Calculated properties

La<sub>2</sub>B<sub>4</sub>O<sub>9</sub> in P-1 was studied in Boltzmann equation in r²SCAN, where its share of the lattice thermal conductivity that is tunnelling between modes at 300 K by the Boltzmann equation in r2SCAN equals 5.63 %, its ratio of the best direction's lattice thermal conductivity to the worst's at 300 K by the Boltzmann equation in r2SCAN equals 1.52, its lattice thermal conductivity in its worst direction at 300 K by the Boltzmann equation in r2SCAN equals 4.42 W/(m K), its mean width of the phonons, as a share of their frequency, at 300 K by the Boltzmann equation in r2SCAN equals 1.28 %, its mean lattice thermal conductivity at 300 K by the Boltzmann equation in r2SCAN equals 5.64 W/(m K) and its mean lattice thermal conductivity in r2SCAN at 300 K in grains of 20 nm equals 2.06 W/(m K).
intermetallic ScNi<sub>2</sub>In<sub>2</sub> in P-3m1 was studied in r²SCAN+rVV10, where its shear modulus equals 56 GPa and its Young's modulus equals 145 GPa.
MoAs in P-6m2 was studied in r2SCAN, where its volume equals 16.1 Å³ per atom.
Within phonons at Γ and the response to a field (r²SCAN), Cu2InGaS4 in I-4 is found to have a static permittivity, as AMSET was given it of 10.5 and a polar phonon's effective energy of 37 meV.